wurtzite-type BeO with magnesium substituted on 25% of the cation sites, zero external stress, random alloy modelled by one Be₃₆Mg₁₂O₄₈ SQS by r²SCAN+rVV10 (remark: not checked against measurements) → a-axis lattice constant 2.844 Å, lattice constant c 4.504 Å
hydroxylated (0001) surface of α-Al₂O₃ at a bridging OH coverage of 15.3 nm⁻², gain peak (mostly the O-H stretch of weakly hydrogen-bonded OH bonded to two Al) in the infrared difference spectrum (after less before, reacting groups only, field normal to the surface, 20 cm-1 line width) of the step O-H* + SiH2Cl2 → O-SiH2Cl* + HCl, A_cell = 1.4 nm² by r²SCAN+rVV10 (remark: not checked against measurements; the product may have lower forms) → IR band strength gained per cell, quoted for a single line with the same peak height 120 km/mol
hydroxylated m-ZrO₂(1̄11) with 4.5 bridging OH/nm², reaction MoCl5 → MoCl4* + Cl* at a full inhibitor layer of acetylacetone (enol) (bound by Hacac + OH* → C5H7O2* + H2O; 3.0 per nm²), less one molecule per cell,, slab cell with a surface area of 1.33 nm² by r²SCAN+rVV10 (remark: an unconfirmed saddle; the reference layer relaxed to a lower form) → d(Mo–O) of the reacting pair at the TS 1.72 Å, d(Cl–Zr) of the reacting pair at the TS 2.64 Å, d(Mo–Cl) of the reacting pair at the TS 3.08 Å
vacancy-compensated Ga-doped ZrO₂ in the antipolar Pbca structure, 12.5% Ga on cation sites, 3.12% V_O on O sites, zero external stress, random alloy modelled by one Zr₂₈Ga₄O₆₂ SQS by DFT (LDA) (remark: not checked against measurements; the polar phase is strongly distorted) → ΔE relative to the polar Pca2_1 phase 23.0 meV per formula unit
O vacancy at the 180° domain wall on (010) in polar orthorhombic (Pca2₁) HfO₂, Pbca-like wall, tetragonal distortion reversed, polar layers in registry, charge state 0, defect at (0.25, 0.75, 0.25) in the nonpolar parent cell, 3-fold coordinated O site, one defect per 53 Å² of wall area by r²SCAN+rVV10 (remark: not checked against measurements) → domain-wall binding energy of the defect (positive = bound) 0.013 eV, abs(E_domain 1 − E_domain 2) of the defect 0.000 eV
an isolated pair of neutral As and Xe atoms, lowest electronic state found, classical scattering by the repulsive part of the potential, by centre-of-mass energy by scalar-relativistic PBE0 (remark: not checked against measurements) → diffusion cross-section Q⁽¹⁾ at E = 100 eV 5.23 Å², diffusion cross-section Q⁽¹⁾ at E = 300 eV 3.19 Å², diffusion cross-section Q⁽¹⁾ at E = 1000 eV 1.75 Å², diffusion cross-section Q⁽¹⁾ at E = 3000 eV 0.911 Å²
the gas-phase dissociative ionization e⁻ + BH2(CF3) → BH2 + CF3⁺ + 2 e⁻ by r²SCAN-D4//ωB97X-D3(BJ) (remark: not checked against measurements) → thermodynamic energy threshold E_thr at 0 K 13.20 eV
non-crystalline Ga-Zn oxide of metal composition Ga:Zn = 1:1, interstitial H (charge 0; as H on metal; nearest metals Zn at 1.8 Å, Zn at 1.9 Å, Zn at 3.0 Å, Ga at 3.2 Å and Zn at 3.3 Å) by HSE06 on r²SCAN geometries (remark: not checked against measurements; a learned potential made the glass; the structure isn't a minimum in HSE06; this form is never the stable one in HSE06) → rms width of the whole ESR spectrum from In, Ga and H hyperfine coupling 15.8 mT, second-moment width √M_2 of the full In, Ga and H ESR hyperfine envelope omitting the nucleus with the largest share of M_2 1.1 mT, participation ratio P of the spin distribution (~160-atom cell, whole cell = 1) 0.041